compound  symmetry  case  functional  on-site force constant of La (softest direction) [eV/Å²]  on-site force constant of La (intermediate direction) [eV/Å²]  on-site force constant of La (stiffest direction) [eV/Å²]
α-gallium(III) oxide  R$\bar{3}$c  substitutional La on the Ga site (La$_{Ga}$), neutral, La relaxed off-center  hybrid DFT (HSE06)  11.5  27.0  27.0